DFT results

Q: What does HSE06 on r2SCAN geometries give for an O atom (bonded to 2 In and 1 Zn at 1.87 to 2.10 Å) in low-density a-InGaZnO4 model with ρ = 4.75 g·cm⁻³ (defect-free, quenched sample 4) (remark: such values missed their lab check; a learned potential made the glass)?
A: The quadrupole coupling C_Q of ¹⁷O is 5.25 MHz.